First-principles data

Calculations on the band of the antisymmetric deformation of CH3 bonded to Si (6 modes per cell) at the reacting site before the step O-SiMe3* + AlMe2(OiPr) → O-AlMe(OiPr)* + SiMe4 (earlier: SiMe3(NMe2) binds at O-H and loses NMe2 as HNMe2) on hydroxylated (101) face of α-cristobalite SiO2 with 4.9 OH nm⁻² present as single silanols (computational cell 1.6 nm² in area) with DFT (PBEsol) (remark: such values missed their lab check in r2SCAN+rVV10) yield an intensity-weighted mean harmonic frequency of 1389 cm-1.
Calculations on the band of the C-C stretch of CH3 bonded to C (mixed with the wag of CH2 bonded to C and Si; one mode per cell) at the reacting site after the step N-H* + Si(nPr)(OMe)3 → N-Si(nPr)(OMe)2* + MeOH on β-Si3N4(0001) surface terminated with 6.0 NH2 and 6.0 NH per nm² (computational cell 1.5 nm² in area) with r²SCAN+rVV10 (remark: such values missed their lab check in r2SCAN+rVV10; the product may have lower forms) yield a harmonic frequency of 1045 cm-1 and a harmonic band position after H → D exchange of 862 cm-1.
With DFT (r2SCAN), we obtain for the La-H pair (La_Hf–H_i) in monoclinic HfO2 (charge -2, C1 symmetry, local vibrational mode: the 2nd highest of 3) a harmonic vibrational frequency of 1245 cm-1, a harmonic frequency calculated in the 96-atom host supercell with one k-point of 1253 cm-1 and an ω_harm (defect H → D) of 902 cm-1.